Simulation summary

VOF [P21/c] / r2SCAN+U / mean spins with what they induce (V): 2 μB
NaTl2V3F12 [R-3m] / r2SCAN+U / mean spins with what they induce (V): 2 μB
Sr₂CuCl₆ [P2₁/c, No. 14] / r2SCAN+U+rVV10 / mean spins with what they induce (Cu): 1 μB
AgAu₂F₈ [P-1, No. 2] / r2SCAN+rVV10 / mean spins with what they induce (Ag): 1 μB
Ni₆Pd₂N [Fm-3m, No. 225] / r²SCAN / mean spins with what they induce (Ni): 0.61 μB / mean spins with what they induce (Pd): 0.29 μB
CsCo2Se3 [Cmcm] / r²SCAN / mean spins with what they induce (Co): 2.8 μB
TiCrFeGa [F-43m, No. 216] / r²SCAN / mean spins with what they induce (Cr): 2.99 μB
Rb₃Ag₂FeCl₉ [P-3m1, No. 164] / r²SCAN / mean spins with what they induce (Fe): 3.99 μB
Ba₃Fe₃NbSi₂O₁₄ [P321, No. 150] / r2SCAN+U / mean spins with what they induce (Fe): 5 μB
Ba₂InTiS₅ [Cmc2₁, No. 36] / r2SCAN+rVV10 / mean spins with what they induce (Ti): 1 μB
SrIrV₂O₈ [P-3m1, No. 164] / r²SCAN / mean spins with what they induce (Ir): 0.98 μB
CuMgO₂ [I4₁/amd, No. 141] / r2SCAN+U / mean spins with what they induce (Cu): 1 μB
kutnahorite (CaMn(CO₃)₂) / r2SCAN+U / mean spins with what they induce (Mn): 5 μB
Na₂NiCl₅ [P2₁/m, No. 11] / r2SCAN+U+rVV10 / mean spins with what they induce (Ni): 1 μB
layered perovskite distrontium iridium tetroxide / r²SCAN / mean spins with what they induce (Ir): 0.97 μB
C12H12Br2MnN4O2 [C2/c] / r2SCAN+rVV10 / mean spins with what they induce (Mn): 5 μB
SrFeF₆ [R-3m, No. 166] / r²SCAN / mean spins with what they induce (Fe): 3.98 μB
LaMo₂F₁₁ [Ibam, No. 72] / r2SCAN+U / mean spins with what they induce (Mo): 2 μB
Ba₂BiIrO₆ [Fm-3m, No. 225] / r²SCAN / mean spins with what they induce (Ir): 1.98 μB
Tl₂MnSnSe₄ [I-42m, No. 121] / r2SCAN+rVV10 / mean spins with what they induce (Mn): 5 μB
NiAs-type manganese telluride / r²SCAN / mean spins with what they induce (Mn): 4.73 μB
EuCuP [P6₃/mmc, No. 194] / r2SCAN+U / mean spins with what they induce (Eu): 7.01 μB
NaLiMnCl₆ [P312, No. 149] / r2SCAN+U / mean spins with what they induce (Mn): 3 μB
Ba3NiO5 [I4/mcm] / r²SCAN / mean spins with what they induce (Ni): 3.98 μB